Calculated properties

Task: estimate the transition-state theory on rev-vdW-DF2//r2SCAN+rVV10 (no better than guessing on published processes) result for the initial uptake of bis(cyclopentadienyl)ruthenium after the inhibitor 3-hexyne (100 Pa; a layer with a one-molecule gap in each cell wherever it stays) on clean TiN(100) versus amorphous SiO<sub>2</sub> with a surface OH density of 4.1 per nm² (partial pressure of the precursor: 10 Pa) (remark: this method missed its lab check on sticking probabilities; first steps on ideal surfaces, not a film's selectivity; one patch of a glass that a learned potential made; the limits are for a further step that takes 1 s or no time; the slab has a lower form; this approach missed its lab check on selectivity; uptake on TiN(100) is rough).
Answer: lower end of the estimated range of log10 of the TiN(100) versus SiO<sub>2</sub> uptake-rate ratio at 150 °C 5.2, lower end of the estimated range of log10 of the TiN(100) versus SiO<sub>2</sub> uptake-rate ratio at 250 °C 3.4, lower end of the estimated range of log10 of the TiN(100) versus SiO<sub>2</sub> uptake-rate ratio at 350 °C 1.0, upper limit of the base-10 logarithm of the uptake rate on TiN(100) relative to SiO<sub>2</sub> at 150 °C 10.3, upper limit of the base-10 logarithm of the uptake rate on TiN(100) relative to SiO<sub>2</sub> at 250 °C 7.5 and upper limit of the base-10 logarithm of the uptake rate on TiN(100) relative to SiO<sub>2</sub> at 350 °C 3.4